DFT results

## bare Cu(111) surface, H2O adsorbed on a full inhibitor layer of (dimethylamino)dimethyl(octyl)silane (bound by SiMe2(nOct)(NMe2) → SiC12H28N* + ½ H2; 1.3 per nm²), lateral cell area: 1.48 nm²
transition-state theory on r2SCAN+rVV10 results
remark: this method missed its lab check on layers' densities and losses
Arrhenius activation energy of molecular desorption at 250 °C: 0.29 eV
base-10 logarithm of the Arrhenius A factor for non-dissociative desorption in s⁻¹ at 250 °C: 14.4
common logarithm of k_des in s⁻¹ for the molecularly adsorbed species leaving intact at 150 °C: 10.9
common logarithm of k_des in s⁻¹ for the molecularly adsorbed species leaving intact at 250 °C: 11.6
common logarithm of k_des in s⁻¹ for the molecularly adsorbed species leaving intact at 350 °C: 12.0
common logarithm of k_des in s⁻¹ for the molecularly adsorbed species leaving intact at 450 °C: 12.3